We ran r2SCAN with independent particles and HSE06's gap, where absorption reaches 1 per μm on pyrite-type magnesium ditelluride (gap: HSE06, wavelength: 500, thickness: 500) (remark: 0.48 eV above the gap) and found that its photon energy at which the absorption coefficient reaches 1 μm⁻¹ is 2.35 eV.
We ran r2SCAN+rVV10 with independent particles and HSE06's gap, where absorption reaches 1 per μm on Sn2Ge5Te2I10 (#164) (gap: HSE06, wavelength: 589, thickness: 500) (remark: by direct transitions alone, 0.23 eV above the indirect gap) and found that its photon energy at which the absorption coefficient reaches 1 μm⁻¹ is 0.93 eV.
We ran r2SCAN with independent particles and r2SCAN's gap, where absorption reaches 1 per μm on MoVKO6 (#62) (gap: own, wavelength: 589, thickness: 500) and found that its photon energy at which the absorption coefficient reaches 1 μm⁻¹ is 3.27 eV.
When spinel Y2CdSe4 (Fd-3m) (gap: G0W0, wavelength: 589, thickness: 500) is calculated with r2SCAN+rVV10 with independent particles and G0W0's gap, where absorption reaches 1 per μm, the photon energy at which the absorption coefficient reaches 1 μm⁻¹ is 2.09 eV.
We ran r2SCAN with independent particles and G0W0's gap, where absorption reaches 1 per μm on TiP2S6 (Fdd2) (gap: G0W0, wavelength: 589, thickness: 500) (remark: by direct transitions alone, 0.02 eV above the indirect gap) and found that its photon energy at which the absorption coefficient reaches 1 μm⁻¹ is 2.64 eV.
We ran r2SCAN with independent particles and HSE06's gap, where absorption reaches 1 per μm on chromium(III) arsenate (#109) (gap: HSE06, wavelength: 589, thickness: 500) (remark: by direct transitions alone, 1.08 eV above the indirect gap) and found that its photon energy at which the absorption coefficient reaches 1 μm⁻¹ is 3.14 eV.
When spinel MgLu2Se4 (gap: HSE06, wavelength: 589, thickness: 500) is calculated with r2SCAN+rVV10 with independent particles and HSE06's gap, where absorption reaches 1 per μm, the photon energy at which the absorption coefficient reaches 1 μm⁻¹ is 3.21 eV.
We ran r2SCAN+U with independent particles and r2SCAN+U's gap, where absorption reaches 1 per μm on Na2NiFeO4 (P-1) (gap: own, wavelength: 589, thickness: 500) (remark: by direct transitions alone, 0.19 eV above the indirect gap) and found that its photon energy at which the absorption coefficient reaches 1 μm⁻¹ is 0.95 eV.
When Tl3RbBr2Cl2 (#166) (gap: HSE06, wavelength: 589, thickness: 500) is calculated with r2SCAN+rVV10 with independent particles and HSE06's gap, where absorption reaches 1 per μm, the photon energy at which the absorption coefficient reaches 1 μm⁻¹ is 3.62 eV.
We ran r2SCAN+rVV10 with independent particles and HSE06's gap, where absorption reaches 1 per μm on HeAlF3 (#221) (gap: HSE06, wavelength: 157, thickness: 500) (remark: by direct transitions alone, 0.83 eV above the indirect gap) and found that its photon energy at which the absorption coefficient reaches 1 μm⁻¹ is 12.08 eV.
We ran r2SCAN+U with independent particles and HSE06's gap, where absorption reaches 1 per μm on CrTlF3 (#140) (gap: HSE06, wavelength: 589, thickness: 500) (remark: by direct transitions alone, 0.23 eV above the indirect gap) and found that its photon energy at which the absorption coefficient reaches 1 μm⁻¹ is 2.67 eV.
When ScY2H3Te3 (#189) (gap: G0W0, wavelength: 480, thickness: 500) is calculated with r2SCAN+rVV10 with independent particles and G0W0's gap, where absorption reaches 1 per μm (remark: by direct transitions alone, 0.04 eV above the indirect gap), the photon energy at which the absorption coefficient reaches 1 μm⁻¹ is 2.20 eV.
When Ba7O2H7Cl3 (#160) (gap: HSE06, wavelength: 589, thickness: 500) is calculated with r2SCAN+rVV10 with independent particles and HSE06's gap, where absorption reaches 1 per μm (remark: by direct transitions alone, 1.60 eV above the indirect gap), the photon energy at which the absorption coefficient reaches 1 μm⁻¹ is 2.65 eV.
When LiBO2 (P212121) (gap: HSE06, wavelength: 193, thickness: 500) is calculated with r2SCAN with independent particles and HSE06's gap, where absorption reaches 1 per μm (remark: by direct transitions alone, 0.48 eV above the indirect gap), the photon energy at which the absorption coefficient reaches 1 μm⁻¹ is 10.37 eV.
We ran r2SCAN+U with independent particles and r2SCAN+U's gap, where absorption reaches 1 per μm on WCrCl6 (#10) (gap: own, wavelength: 589, thickness: 500) and found that its photon energy at which the absorption coefficient reaches 1 μm⁻¹ is 3.05 eV.
When SrNa2Se2 (#164) (gap: G0W0, wavelength: 589, thickness: 500) is calculated with r2SCAN+rVV10 with independent particles and G0W0's gap, where absorption reaches 1 per μm, the photon energy at which the absorption coefficient reaches 1 μm⁻¹ is 4.30 eV.